formula, symmetry, case, method, remark, result
CsLaNb2O7, P4/mmm, "+2% uniaxial strain along [100], other dimensions held", r²SCAN, doubtful, hole conductivity effective mass (directional harmonic mean) 1.630 m_e
K₂TaNbO₆, Pmm2, -, PBE, doubtful: the cell's symmetry or starting geometry may have kept it from a lower structure, hole conductivity effective mass (directional harmonic mean) 1.545 m_e
ZnV2O6, C2, +0.75% biaxial strain in the (001) plane, PBE, -, hole conductivity effective mass (directional harmonic mean) 2.478 m_e
Ge3Si7, Cm, -1.2% uniaxial strain along [100], GFN1-xTB (tight binding), doubtful: the gap is so narrow that the bands may be inverted, hole conductivity effective mass (directional harmonic mean) 0.225 m_e
Pb₃HfTi₂O₉, Cmmm, -, PBEsol, doubtful, hole conductivity effective mass (directional harmonic mean) 0.454 m_e
BiSbI₆, R3, -, PBE+D3(BJ), doubtful, hole conductivity effective mass (directional harmonic mean) 1.598 m_e
KO, P-62m, -, PBE, doubtful, hole conductivity effective mass (directional harmonic mean) 5.291 m_e
Cd₄Zn₃Se₇, Imm2, -, PBE, -, hole conductivity effective mass (directional harmonic mean) 0.202 m_e
ilmenite-type ZnGeO₃, R-3, -, PBEsol, -, hole conductivity effective mass (directional harmonic mean) 2.022 m_e
LaYAl₂O₆, R32, +1.2% uniaxial strain along [0001], vdW-DF-cx, doubtful, hole conductivity effective mass (directional harmonic mean) 1.681 m_e
CdSn₃O₄, P4mm, -, LDA, -, hole conductivity effective mass (directional harmonic mean) 1.013 m_e
alpha-ZrNBr, -, on the lattice of ZrNI, PBE+D3(BJ), -, hole conductivity effective mass (directional harmonic mean) 0.852 m_e
Al₂NbSbO₈, Cm, -, r2SCAN+D3(BJ), doubtful, hole conductivity effective mass (directional harmonic mean) 3.725 m_e
SnGeSe₂, Pmc2₁, +0.75% biaxial strain in the (001) plane, rev-vdW-DF2, -, hole conductivity effective mass (directional harmonic mean) 0.383 m_e; energy difference ΔE with respect to the unstrained lattice 0.661 meV/atom; ⟨σ_∥⟩ (tension positive) 0.609 GPa
Hf₃ZrS₅Se₃, Cm, -, PBE+D3(BJ), -, hole conductivity effective mass (directional harmonic mean) 0.263 m_e
ZrSnS₄, Pc, -, PBEsol, doubtful: the gap is so narrow that the bands may be inverted, hole conductivity effective mass (directional harmonic mean) 0.564 m_e
Cs₂Zn₃N₂Te, P6/mmm, -, AM05, -, hole conductivity effective mass (directional harmonic mean) 0.590 m_e
Hf3ZrO8, Amm2, -, PBEsol, doubtful, hole conductivity effective mass (directional harmonic mean) 1.216 m_e
Ge₃Si₃N₈, C2, +2% biaxial strain in the (010) plane, LAK, doubtful, hole conductivity effective mass (directional harmonic mean) 1.458 m_e
MgZn₅O₆, R3, "+2% biaxial strain in the (0001) plane, other dimensions held", PBEsol, -, hole conductivity effective mass (directional harmonic mean) 0.536 m_e; energy difference ΔE with respect to the unstrained lattice 8.608 meV/atom; ⟨σ_∥⟩ (tension positive) 5.907 GPa
MgGeO₂, Cmc2₁, -, rev-vdW-DF2, -, hole conductivity effective mass (directional harmonic mean) 0.968 m_e
MoSeTe, R3m, +3% shear strain between [1-100] and [0001], PW91, -, hole conductivity effective mass (directional harmonic mean) 1.031 m_e
cubic RbMnF₃, -, -1.5% biaxial strain in the (001) plane, PBEsol, doubtful, hole conductivity effective mass (directional harmonic mean) 2.679 m_e
Ca₂HfZrO₆, P4/mmm, -, r²SCAN, doubtful, hole conductivity effective mass (directional harmonic mean) 1.307 m_e
SrBiSbO₆, P312, at 10 GPa, PBEsol, -, hole conductivity effective mass (directional harmonic mean) 3.014 m_e
Ba3ZrTi2O9, Cmmm, "+1.6% uniaxial strain along [100], other dimensions held", PBE, -, hole conductivity effective mass (directional harmonic mean) 1.351 m_e; energy difference ΔE with respect to the unstrained lattice 2.884 meV/atom; σ_uniaxial (tensile > 0) 4.451 GPa
LiAlC₂O₆, R-3, -, BLYP, doubtful, hole conductivity effective mass (directional harmonic mean) 3.986 m_e
BePbSSe, R3m, -, PBEsol, doubtful, hole conductivity effective mass (directional harmonic mean) 0.421 m_e
Ta₃N₅, Imm2, "+3% biaxial strain in the (001) plane, other dimensions held", LDA, -, hole conductivity effective mass (directional harmonic mean) 1.197 m_e; energy difference ΔE with respect to the unstrained lattice 36.13 meV/atom; ⟨σ_∥⟩ (tension positive) 16.18 GPa
La₂ScAlO₆, R-3, -, LDA, doubtful, hole conductivity effective mass (directional harmonic mean) 1.011 m_e
scheelite SrWO₄, -, -4.5% biaxial strain in the (001) plane, r²SCAN, -, hole conductivity effective mass (directional harmonic mean) 2.201 m_e; ⟨σ_∥⟩ (tension positive) -8.342 GPa
cinnabar (HgS), P3₂21, "-3% biaxial strain in the (0001) plane, other dimensions held", revPBE+D3(BJ), -, hole conductivity effective mass (directional harmonic mean) 0.594 m_e; energy difference ΔE with respect to the unstrained lattice 9.678 meV/atom; ⟨σ_∥⟩ (tension positive) -2.517 GPa